compound, space group, theory, result
LaNi2H6, P6/mmm, r2SCAN meta-GGA, crystal density 5.79 g cm⁻³; formation energy with respect to competing phases -91 meV/atom; cohesion energy 3.49 eV atom⁻¹; D(EF) 0.09 per eV per atom
K5AgI4, I4/m, r2SCAN meta-GGA, crystal density 3.04 g cm⁻³; formation energy with respect to competing phases 52 meV/atom; cohesion energy 2.53 eV atom⁻¹